VGaBa2O6 (Fm-3m) / PET-MAD-S 1.6 (machine-learned potential) / bulk modulus 170 GPa